Simulation summary

crystal & space group & theory & remark & electron band mass [m0] \\
\hline
monoclinic InAlGa4PAs5 & Cm, No. 8 & TPSS & - & 0.05 \\
monoclinic ordered Al0.75Ga0.25Te0.25Se0.25S0.5 & Pm, No. 6 & LDA & doubtful & 0.58 \\
tetragonal ordered Rb0.5K0.5NaSe & P4mm, No. 99 & rSCAN & - & 0.26 \\
SrBiBS4 & C2/m & PBEsol+D3(BJ) & doubtful & 0.45 \\